First-principles data

HfO2 (space group Pca21), C on O's site next to La on Hf's site, in its lowest form at each charge by r2SCAN meta-GGA (remark: not checked against measurements) -> V_rel (q = +1, EF = VBM) 16.7 Å3, V_rel (q = +1, EF = CBM) 18.4 Å3, strain derivative of the defect formation energy, dE_f/dε, for biaxial tension in the (001) plane, q = +1, EF at the VBM -421 meV/%, ∂E_form/∂ε for [100] uniaxial loading with free lateral relaxation, tensile strain positive, charge +1, Fermi energy at the VBM -259 meV/%